r2SCAN meta-GGA predicts that Al in the symmetric tilt Σ3(111)/[1$\bar{1}$0] GB of fcc Rh (one solute atom per 0.75 nm²) (remark: this method missed its lab check) has a segregation energy from a substitutional site in bulk Rh (negative if bound) (most stable site) of -0.09 eV.

transition-state theory on r²SCAN+rVV10 gives MoO2Cl2 adsorbed on a full inhibitor layer of pyrrole (bound by pyrrole → C4H4N* + ½ H2; 4.6 per nm²) on bare Mo(110) slab (1.54 nm² cell) (remark: not checked against measurements; the adsorbed precursor is ionized, so this holds only at about one per cell; with estimated vibrations) a Arrhenius activation energy of molecular desorption (400 °C) of 0.66 eV, a log10 of the prefactor of molecular desorption in s⁻¹ (400 °C) of 16.4, a log10 of the rate constant of molecular desorption in s⁻¹ (250 °C) of 10.0, a log10 of the rate constant of molecular desorption in s⁻¹ (400 °C) of 11.5 and a log10 of the rate constant of molecular desorption in s⁻¹ (550 °C) of 12.4.

r2SCAN meta-GGA gives the $\mathrm{H_{i}}$-$\mathrm{Pt_{Si}}$ associate in diamond cubic silicon (charge +1, Cs symmetry, atom: the defect's H, with 1 Pt and 1 Si as neighbours) (remark: the structure may be metastable in r2SCAN; may depend on the cell's size and k-points) an on-site force constant (stiffest axis, with all other atoms held) of 11.5 eV/Å², an on-site force constant (middle axis, with all other atoms held) of 2.93 eV/Å², an on-site force constant (softest axis, with all other atoms held) of 0.66 eV/Å² and a harmonic zero-point energy with H less that with D of 55 meV.

LAK on r²SCAN geometries predicts that an O atom (bonded to 2 Ga and 1 Zn; 2.65 Å from the defect) at an O vacancy (charge 0; the missing O was bonded to 2 Ga and 1 Zn; nearest metals Ga at 1.6 Å, Ga at 1.7 Å, Zn at 2.6 Å, Ga at 3.3 Å and Zn at 3.5 Å) in low-density a-InGaZnO$_4$ model with ρ = 5.24 g·cm⁻³ (remark: such values missed their lab check; a learned potential made the glass; the sign means little, as η is near 1) has a quadrupole coupling C_Q of ¹⁷O of -4.04 MHz.

rev-vdW-DF2 predicts that Ni adatom on free-standing monolayer 2H-MoSe$_2$ (remark: not checked against measurements) has a binding energy of the free neutral atom to the sheet (positive if bound) of 3.02 eV.

one-shot HSE06 on r²SCAN+rVV10 orbitals and geometries gives a freestanding HfO$_2$ membrane with ($\bar{1}$11) faces and 6 cation layers, derived from the monoclinic P21/c polymorph (bare, doped with 2 Dy for Hf and 1 O vacancy per 44 Å² cell, dopants in the second cation layer) (remark: not checked against measurements; the k-mesh can miss a band edge; 4f levels left out) an ionisation energy (face near the dopants) of 7.10 eV, an ionisation energy (far face) of 7.16 eV, an electron affinity (face near the dopants) of 2.03 eV, an electron affinity (far face) of 2.09 eV and a computed band gap (counting any surface states) of 5.08 eV.

LAK on r²SCAN+rVV10 geometries predicts that 2H-WSe$_2$ (P63/mmc) substitutionally doped with niobium to 5.0×10²⁰ cm⁻³ (3.12% of the tungsten sites) (bulk layered crystal, periodic array of neutral dopants, at the undoped r2SCAN+rVV10 lattice, no spin-orbit coupling) (remark: the same calculation in HSE06 missed its lab check) has a computed change in the band gap on doping (between the host-like band edges) of -0.034 eV.

r²SCAN+rVV10 gives an isolated Ni adatom on Ag(111) (remark: this method missed its lab check on barriers) a hopping diffusion barrier in the easiest direction of 0.074 eV.

scalar-relativistic MP2 predicts that the isolated neutral H–As diatomic system (lowest electronic state found, relative to the separate atoms) (remark: not checked against measurements) has an interaction energy (0.05 Å apart) of 6443.2 eV, an interaction energy (0.07 Å apart) of 4043.2 eV, an interaction energy (0.1 Å apart) of 2376.3 eV, an interaction energy (0.125 Å apart) of 1662.8 eV, an interaction energy (0.15 Å apart) of 1215.4 eV and an interaction energy (0.2 Å apart) of 699.5 eV.

LAK + Boltzmann transport with a constant mean free path gives hexagonal Ca$_2$Ni$_{12}$As$_7$ (P$\bar{6}$) (r2SCAN structure) (remark: the same calculation in r2SCAN missed its lab check; the mean Hall coefficient's sign depends on the scattering that is assumed; so anisotropic that a polycrystal's value can lie far from the mean) an ordinary weak-field Hall coefficient at 295 K (negative if electron-like) (field along a) of 0.372 ×10⁻¹⁰ m³/C, an ordinary weak-field Hall coefficient at 295 K (negative if electron-like) (field along c) of -2.01 ×10⁻¹⁰ m³/C and an ordinary weak-field Hall coefficient at 295 K (negative if electron-like) (averaged over directions) of -0.422 ×10⁻¹⁰ m³/C.

ωB97M-V/SMD//B3LYP-D4 with 12 explicit outer waters and a learned potential's vibrations predicts that the aqueous conversion of [ZrF3(H2O)5]⁺ (square antiprismatic, singlet) to [ZrF3(H2O)4]⁺ (capped trigonal prismatic, singlet) (balanced by liquid water) (remark: not checked against measurements; unsure by about 10 kJ/mol) has a standard Gibbs energy change at 25 °C of 13.0 kJ/mol.

DFT (PBEsol) predicts that vacancy-compensated Sc-doped Pca2₁ Hf$_{0.5}$Zr$_{0.5}$O$_2$, Sc on 6.25% of cation sites and vacancies on 1.56% of O sites ((001) film at -3% biaxial strain, one quasi-random Hf15Zr15Sc2O63 cell, uniform polarization reversal with oxygen crossing the cation planes, through Pbcm) (remark: the same calculation in r2SCAN+rVV10 missed its lab check; real films switch at far lower fields) has an intrinsic coercive field from the path's steepest slope (forward) of 19.3 MV/cm and an intrinsic coercive field from the path's steepest slope (backward) of 18.7 MV/cm.

r²SCAN+rVV10 predicts that rutile TiO$_2$ with 2 Ti replaced by La and 1 oxygen vacancy in a supercell of 8 formula units (lowest arrangement found, (001) film at -2% biaxial strain, space group P1, the ideal rutile cell's axes a ≤ b) (remark: this method missed its lab check; the rutile cell is partly reconstructed; r2SCAN+rVV10 missed a lab check of how strain shifts anatase's soft mode; undoped rutile TiO2 comes out much too soft) has a soft-mode frequency along a of 111 cm-1, a soft-mode frequency along b of 224 cm-1, a soft-mode frequency along c of 132 cm-1, a soft-mode share of the ionic permittivity along a of 0.08, a soft-mode share of the ionic permittivity along b of 0.21 and a soft-mode share of the ionic permittivity along c of 0.11.

PBE0-D3(BJ) predicts that gaseous Te(vinyl)2 has a dipole moment of 0.78 D, a HOMO energy of -5.84 eV, a computed HOMO-LUMO gap of 5.03 eV, a zero-point energy of 220.3 kJ/mol, a standard entropy at 298 K of 357 J/(mol K) and a harmonic wavenumber of the strongest infrared band of 1004 cm-1.

PBE0-D3(BJ)//ωB97X-D3(BJ) predicts that the gas-phase dissociation SbEt2 → SbEt + C2H5 (remark: not checked against measurements) has a bond dissociation energy at 0 K of 2.07 eV.

r²SCAN+rVV10//rev-vdW-DF2 predicts that adsorbed HI on Co/Si-terminated CoSi$_2$(110) (remark: the same calculation in rev-vdW-DF2 missed its lab check on binding energies; some starts fell apart, so it may be short-lived) has a harmonic free energy of adsorption at 10 Pa (200 °C) of 0.48 eV, a harmonic free energy of adsorption at 10 Pa (300 °C) of 0.69 eV and a harmonic free energy of adsorption at 10 Pa (400 °C) of 0.90 eV.

r²SCAN+rVV10 predicts that a top Ga atom (originally bonded to 3 F and 2 O) carrying 1 CH3 (the surface has 1 F fewer) on fluorinated (010)-oriented beta-phase Ga$_2$O$_3$, fluorine areal density 11.6×10¹⁴ cm⁻² (1.37 nm² cell) (remark: the surface is metastable, as it has a lower form) has a Bader charge of the Ga atom of 1.69 e, a total Bader charge of the ligands of -0.22 e, an outward displacement of the Ga atom of 0.12 Å, a length of the Ga atom's shortest bond to the surface of 1.86 Å and a number of the Ga atom's remaining bonds to the surface of 3.

CCSD(T)//PBE0-D3(BJ) gives the gas-phase reaction AlHBr2 → AlHBr + Br (remark: not checked against measurements) a bond dissociation enthalpy at 298 K of 421.6 kJ/mol.

r²SCAN+rVV10//rev-vdW-DF2 gives the reaction Cu(iPr-amd)* → Cu* + iPr-amd* on Al-terminated θ-CuAl2(001) precovered with 3.8 CH3 per nm² (1.83 nm² cell, iPr-amd: N,N'-diisopropylacetamidinate) (remark: the same calculation in rev-vdW-DF2 missed its lab check on clean surfaces' barriers; the surface itself rearranges; the layer rearranges into a lower form than its reference; the search may have missed a lower arrangement of the layer) an activation barrier from the adsorbed reactant of 0.88 eV, an energy of the transition state relative to the gas-phase reactant of -4.15 eV and an energy of the transition state less that on the clean surface, both relative to the gas of -0.22 eV.

PBE0-D3(BJ) predicts that the gas-phase reaction Ru(EtCp)Et(CO)2 + H2 → Ru(EtCp)H(CO)2 + C2H6 has a magnitude of the transition state's imaginary frequency of 1025 cm-1, a H-H distance in the transition state (breaking bond) of 1.116 Å, a Ru-C distance in the transition state (breaking bond) of 2.261 Å, a C-H distance in the transition state (forming bond) of 1.480 Å and a Ru-H distance in the transition state (forming bond) of 1.687 Å.

a collision-limit estimate on CCSD(T)//PBE0-D3(BJ) gives the gas-phase reaction PCl2(NMe2) → PCl2 + NMe2 (remark: not checked against measurements) a log10 of an upper bound on the high-pressure rate constant in s⁻¹ (200 °C) of -14.3, a log10 of an upper bound on the high-pressure rate constant in s⁻¹ (300 °C) of -8.4 and a log10 of an upper bound on the high-pressure rate constant in s⁻¹ (400 °C) of -4.3.

LC-ωPBE-D3(BJ)/SMD//B3LYP-D4 predicts that aqueous-phase scission of the titanium–oxygen bond in Ti(OH)$_3$-OTi(OH)$_3$ (a molecular model for TiO$_2$) by HF (3 further explicit waters, etchant at 1 mol/L, a path on which the metal first binds the new group) (remark: this method missed its lab check; the change with temperature is unreliable; the metal has fewer neighbors than in many solids, so may react far more easily than its film; the metal may hold too few waters; ωB97M-V's barriers on metals are below measured ones; forms with a further bridge, which can be much lower, were left out) has a log10 of the Eyring rate per bond in s⁻¹ (80 °C, 1 mol/L of etchant) of 6.7.

rev-vdW-DF2//r²SCAN+rVV10 gives HfCl$_4$ adsorbate on a bare β-Si$_3$N$_4$(0001) slab (coverage 0.67 per nm², intact) (remark: not checked against measurements; partly dissociated, with a bond stretched by over 18%; the surface is metastable, as it has a lower form) an adsorption energy (negative if bound) of -5.25 eV.

r2SCAN meta-GGA predicts that a periodically ordered alloy containing 1 Sc_Al per 8 Al lattice sites in aluminum nitride (P6$_3$mc) (wurtzite structure, neutral Al7ScN8 cell of symmetry P3m1, in shear on (10-10) along [-12-10], other stresses relaxed) has a volume change (at 21% shear strain) of -2.6 % and a volume change (at 24.5% shear strain) of -3.7 %.

r²SCAN+rVV10 predicts that gold cluster (n = 4) on a bare monoclinic-phase HfO$_2$($\bar{1}$11) substrate (lowest heaped or upright form) has a shortest Au-Au distance within the cluster of 2.51 Å, a shortest distance to a surface O atom of 2.06 Å, a net Bader charge on the cluster of -0.18 e, a net Hirshfeld spin moment on the cluster of 0.0 μB and an adhesion energy against the free cluster frozen in this shape (positive if bound) of 3.90 eV.

LAK on r²SCAN geometries predicts that a Zn atom (bonded to 3 O at 1.87 to 1.96 Å) in amorphous In-Ga-Zn oxide (In:Ga:Zn = 1:3:6) (defect-free, quenched sample 2) (remark: such values missed their lab check; a learned potential made the glass) has a quadrupole coupling C_Q of ⁶⁷Zn of 50.7 MHz.

PBEsol + Landauer transport predicts that the O-decorated (20$\bar{2}$1)[1$\bar{2}$10] symmetric tilt grain boundary in hcp Ru (interstitial, 4.18 solute atoms per nm²) (remark: the same calculation in r2SCAN missed its lab check on pure metals' clean boundaries; may not be converged) has a specific resistance added to the clean boundary's of 0.13 fΩ m², a specific resistance of 0.602 fΩ m², a mean electron reflection probability of 47.3 % and a Landauer conductance per area of 0.7860 ×10¹⁵ S/m².

LAK on r²SCAN geometries predicts that a Zn atom (bonded to 4 O at 1.95 to 2.06 Å) in amorphous In-Zn oxide (In:Zn = 1:2) (defect-free, quenched sample 2) (remark: such values missed their lab check; a learned potential made the glass) has a quadrupole coupling C_Q of ⁶⁷Zn of 19.4 MHz.

one-shot HSE06 on r²SCAN+rVV10 orbitals and geometries predicts that an unsupported w-GaN(11$\bar{2}$0) film (P6_3mc, 11 cation layers) (bare) (remark: this method missed its lab check; the k-mesh can miss a band edge) has an ionisation energy (from the bulk band edge, mean of both faces) of 6.64 eV.

r²SCAN+rVV10 on rev-vdW-DF2 geometries predicts that an ordered monolayer of the thiol C12H26S (R-SH → RS* + H*, R = dodecyl, H* on a surface anion) on bare rutile TiO2(110) (2.61 molecules per nm², 1 per cell) (remark: this kind of calculation missed its lab check; sensitive to the slab's thickness; such changes were mostly too negative) has a change in work function on coating (the step in the vacuum level, with no band bending) of -0.70 eV.

transition-state theory on optB88-vdW//r²SCAN+rVV10 gives the reaction [C4H7O2]* + MoO2Cl2 → Cl* + [C4H7O2]MoO2Cl at a full inhibitor layer of butanoic acid (bound by nPrCOOH + OH* → C4H7O2* + H2O; 3.4 per nm²) on amorphous SiO2 with 4.1 OH per nm² (1.45 nm² cell, gas at 10 Pa) (remark: not checked against measurements; one patch of a glass that a learned potential made; the slab has a lower form; with estimated vibrations) a log10 of the rate constant of the reaction from the adsorbed state in s⁻¹ (400 °C) of -1.0.

DD-RSH-CAM predicts that a $\mathrm{As_{i}}$ center in monoclinic boron carbide (Cm) (remark: a lower state may be missing; a further charge may be stable; the guest may have taken a host atom's site; this method missed its lab check) has a highest stable charge of 3 e.